Computed values

WRuGe$_{2}$ in Fm$\bar{3}$m, (110) facet, 4.3 Å thick film by HSEsol+SOC (remark: doubtful) -> electronic DOS in a window of about ±0.2 eV centered on the Fermi energy 0.405 states/eV per atom
AgCu2I4 in P-42m, Zn substituting for Cu, 1 in 8 by r²SCAN -> substitutional energy -1.38 eV
Cs$_{2}$Al$_{2}$P$_{2}$S in C2/m, neutral point defect P$_{S}$, supercell of 35 atoms by HSE06 -> calculated largest energy gap near the Fermi level 1.442 eV, calculated energy gap between occupied and unoccupied states 1.442 eV, M$_{tot}$ per cell 1 μB, highest spin moment of any atom 0.448 μB
ordered BaSe$_{0.5}$Te$_{0.5}$ in Pmmn, (010) facet, 10.2 Å thick film by HSEsol -> calculated smallest direct gap 2.377 eV
Y6GaAs2, (10-10) film, about 14 Å thick (on the ordered crystal's own axes), with Lu for the outermost Y by PBEsol -> nearest-neighbor distance averaged over all atoms 2.909 Å, thickness t measured between outermost atomic centres 11.62 Å, shortest interatomic distance between a substituted site and the remainder of the film 2.833 Å
HfTiNi2 in P21/m by LDA -> electronic DOS in a window of about ±0.2 eV centered on the Fermi energy 0.737 states/eV per atom
skutterudite SrPt$_{4}$Ge$_{12}$, point defect Si$_{Ge}$, 1 out of 24 by r²SCAN+SOC (remark: doubtful: it includes the strain energy of another functional's geometry) -> substitutional energy -0.05 eV
CaRhZn in Pnma, (110) surface, 11.1 Å film by r²SCAN+rVV10 -> work function 3.34 eV
LaYRuPd in F$\bar{4}$3m, point defect Co$_{Ru}$, 1 out of 8 by r²SCAN -> electronic DOS in a window of about ±0.4 eV centered on the Fermi energy 0.504 states/eV per atom
LaAgOSe in P4/nmm, (100) facet, 10.2 Å thick film by HSE06 -> surface energy 0.82 J m-2
VMoTaO$_{6}$ in P$\bar{4}$2$_{1}$m, (100) facet, 9.5 Å thick film by HSE06 (remark: doubtful: it includes the strain energy of another functional's geometry) -> surface energy 1.31 J m-2
SnMoS$_{3}$Se in C2/m, sheet, 1L by r²SCAN+rVV10 -> nearest-neighbor distance averaged over all atoms 2.470 Å, thickness t measured between outermost atomic centres 3.421 Å, a-axis lattice constant 3.386 Å, unit-cell parameter b 6.461 Å